The Nb_Hf–N_O center in monoclinic HfO2 in P21/c (energetically preferred configuration in each charge state) was studied in DD-r2SCAN (remark: the supercell may bias an open shell's anisotropy; not checked against measurements), where its slope of the formation energy with tensile biaxial strain in the (001) plane (charge -1, Fermi level at the valence band top) equals -37 meV/% and its slope of the formation energy with tensile strain under uniaxial stress along [100] (charge -1, Fermi level at the valence band top) equals -60 meV/%.
the decomposition of surface-bound RuF5 to surface-bound RuF4 and F on Ru(0001) with 4.9 coadsorbed C2H5 per nm² (simulation cell of 1.02 nm² in the surface plane) was studied in rev-vdW-DF2 (remark: this method missed its lab check on clean surfaces' barriers; the layer rearranges into a higher form than its reference, and a lower one may exist; the layer has a lower arrangement that the search missed; the search may have missed a lower arrangement of the layer; further bonds break past the saddle), where its activation barrier from the adsorbed reactant equals 0.25 eV.
Within r2SCAN ΔSCF, a Zn atom (neighbours O at 1.96, 2.12 and 2.15 Å; H at 1.78 Å; nearest metal Zn at 2.51 Å; 1.56 Å from the defect) at an O vacancy holding one H (charge -1; as H on metal; the missing O was bonded to 1 Ga and 3 Zn; nearest metals Zn at 1.6 Å, Zn at 1.8 Å, Ga at 1.9 Å, Zn at 2.0 Å and In at 3.4 Å) in amorphous InGaZnO4 (remark: not checked against measurements; a learned potential made the glass; metals trap two of the electrons, and in HSE06 such forms are almost never as stable as charge +1; without the cell's charged background, about 0.2 eV higher per unit of positive charge) is found to have a core-level Zn 2p binding-energy shift (relative to its element's mean in the defect-free film) of 0.01 eV.
Within r2SCAN+rVV10, the band of the O-H stretch of OH bonded to Si (one mode per cell) at the reacting site before the step O-SiMe3* + ZrCl4 → O-ZrCl3* + SiMe3Cl (earlier: SiMe3(NMe2) binds at O-H and loses NMe2 as HNMe2) on α-cristobalite SiO2(101) surface with 4.9 single silanol groups per nm² (lateral cell size 1.6 nm²) (remark: such values missed their lab check in r2SCAN+rVV10) is found to have a harmonic wavenumber of 3783 cm-1, an anharmonic wavenumber (Morse estimate) of 3594 cm-1 and a harmonic wavenumber with D in place of H of 2755 cm-1.
The reaction N-H* + SiMe4 → N-SiMe3* + CH4 (first ligand exchange) on β-Si3N4(0001) terminated with 6.0 NH2 and 6.0 NH groups per nm² (periodic cell with a 1.50 nm² cross section) was studied in r2SCAN+rVV10 (remark: charges from the smooth valence density), where its Bader charge of the reacting N atom at the transition state equals -1.88 e, its Bader charge of the reacting H atom at the transition state equals 0.46 e, its Bader charge of the reacting Si atom at the transition state equals 2.80 e and its Bader charge of the reacting C atom at the transition state equals -0.41 e.
Within PBEsol, C at the Σ3 (111)[1-10] symmetric tilt grain boundary of bcc Ta (area per solute atom of 0.76 nm²) (remark: the same calculation in r2SCAN missed its lab check) is found to have a segregation energy from an interstitial site in bulk Ta (negative if bound) (most stable site) of -0.84 eV.
Within r²SCAN, Sn on Ga's site next to a vacancy of As in zinc-blende GaAs in F-43m (charge 0, atom: As with 3 Ga at 2.43 to 2.45 Å and 1 Sn at 2.68 Å, 2.7 Å from the defect) (remark: the vacancy's electrons may be shared out unevenly) is found to have a Bader charge of As (ground state) of -0.70 e and a change in the Bader charge of As (from the perfect crystal) of -0.03 e.
A Ga atom (bonded to 4 O at 1.80 to 1.88 Å) in a-InGaZnO (In:Ga:Zn = 1:2:1) (pristine, quenched model 8) was studied in r2SCAN with semicore states (remark: such values missed their lab check; a learned potential made the glass; the sign means little, as η is near 1), where its quadrupole coupling C_Q of ⁷¹Ga equals -21.1 MHz.